DFT results

r2SCAN+rVV10 run on α-cristobalite SiO₂(101) with 4.9 Q3 silanols (single Si-OH) per nm², reaction O-Sb(NMe2)2* + H2S → O-Sb(NMe2)(SH)* + HNMe2 (co-reactant's ligand exchange; following O-H* + Sb(NMe2)3 → O-Sb(NMe2)2* + HNMe2; the grafted Sb is bonded to one O of the surface), surface supercell of 1.63 nm² finished: TS distance between the H and N atoms that become bonded = 1.52 Å, TS distance between the Sb and S atoms that become bonded = 3.21 Å, TS bond length of the S–H bond that is cleaved = 1.50 Å, TS bond length of the Sb–N bond that is cleaved = 2.11 Å, lower limit of the transition-state imaginary frequency = 298 cm^-1